| formula | symmetry | case | functional | remark | result | experiment |
|---|---|---|---|---|---|---|
| Mg2Pb5Se2Te5 | R3m | - | HSE06 | - | volume 30 Å³ per atom | - |
| B4LaNb | P6/mmm | - | PET-OMat-S (machine-learned potential) | - | formation energy -0.6 eV per atom | - |
| Ge5Pb2Sn | Pmm2 | - | r2SCAN | - | volume 29 Å³ per atom | - |
| In4S3Se5 | Cm | ordered Cm structure with 33% unlike-atom pairs | MACE-MPA-0+D3(BJ) (machine-learned potential) | - | formation energy -0.4 eV per atom | - |
| Al2Ga3P2Sb3 | I-4m2 | - | HSE06 | - | calculated smallest direct gap 0.963 eV | - |
| InO3Si | P-31m | - | PBEsol | - | bulk modulus 124 GPa | - |
| Au2Mo3 | I4/mmm | - | HSE06 | - | volume 16 Å³ per atom | - |
| Cu3NaS2Se2Zr | Cmm2 | - | PBEsol | - | extinction coefficient at 193 nm 1.653 | - |
| Al3CuIrPt | Cmmm | - | r2SCAN | - | formation energy -0.8 eV per atom | - |
| C22H17N | C2 | at p = 1 GPa | HSE06+D3 | - | lattice constant a 10.82 Å; lattice constant b 11.43 Å; lattice constant c 5.785 Å; density 1.373 g/cm³; mean distance to the nearest neighbour 1.126 Å; shortest distance from H to its first shell of neighbours 1.078 Å | - |
| AsB3P2 | P3m1 | - | r2SCAN | - | lattice constant a 3.266 Å; lattice constant c 8.000 Å; density 3.805 g/cm³; mean distance to the nearest neighbour 1.973 Å | - |
| perovskite LaNiO3 | R-3c | +2.4% [1-100] uniaxial strain | optB88-vdW | doubtful: the differences between the cells may be largely numerical noise or rounding | density of states within about 0.2 eV of the Fermi level 0.317 states/eV per atom | - |
| MnNb5Rh4 | P4/mmm | - | HISS | - | calculated band gap 0.0 eV | - |
| Ag2Au4InMg4Pb | P2/m | - | r²SCAN+rVV10+SOC | doubtful: it includes the strain energy of another functional's geometry | formation energy -0.3 eV per atom | - |
| Si5Ge3Sn2 | Cm | - | GFN1-xTB (tight binding) | - | bulk modulus 78 GPa | - |
| Au2IrLa4Rh3 | Cm | +2.25% [100] uniaxial strain | HISS+SOC | - | calculated band gap 0.0 eV | - |
| As2BaO6 | C2/c | -1.5% [001] uniaxial strain | HSE06 | - | volume 14 Å³ per atom | - |
| CoMnNbPt | Pmmm | - | GAM | doubtful: it includes the strain energy of another functional's geometry | formation energy -0.1 eV per atom | - |
| C6H16O14 | P-1 | under biaxial strain of -0.5% in the (001) plane | rVV10 | - | lattice constant a 6.105 Å; lattice constant b 6.909 Å; lattice constant c 7.296 Å; density 1.968 g/cm³; mean distance to the nearest neighbour 1.063 Å; shortest distance from H to its first shell of neighbours 0.984 Å | - |
| C4H20Cl6Ir2O6 | P-1 | -1.6% biaxial strain in the (001) plane | r²SCAN+D3(BJ) | - | energy relative to the unstrained cell 0.557 meV/atom; mean in-plane stress, positive in tension -0.508 GPa | - |
| Co2CuVZr2 | P1 | - | PBEsol | - | calculated band gap 0.0 eV | - |
| GaAs | P63/mmc | - | MACE-MPA-0 (machine-learned potential) | - | shear modulus (Hill average) 24.06 GPa; Young's modulus (Hill average) 64.84 GPa; elastic constant C11 94.45 GPa; elastic constant C12 59.80 GPa; elastic constant C13 50.47 GPa; elastic constant C33 129.7 GPa | GaAs (F-43m): Young's modulus 117 GPa; GaAs (phase not stated): shear modulus 46.6 GPa (isotropic average) |
| O6ScSr2Ta | P4/mmm | - | PBEsol | - | volume 13 Å³ per atom | - |
| B11 TiAu | P4/nmm | - | r²SCAN+rVV10 | - | calculated band gap 0.0 eV | - |